Simulation summary

- Zn₂SrBa in Pmc2₁: r2SCAN meta-GGA mean Bader charge (Ba) 1.00 e, mean Bader charge (Sr) 1.21 e, mean Bader charge (Zn) -1.10 e
- AuPd in C2/m: r2SCAN meta-GGA mean Bader charge (Pd) 0.07 e, mean Bader charge (Au) -0.07 e